[AM05] Cs2MoBr6 (space group Fm-3m): density of states N(E) averaged over approximately E_F ± 0.2 eV = 0.668 states/eV per atom, spin polarization ratio near the Fermi energy = 100 %, largest on-site spin moment = 1.614 μB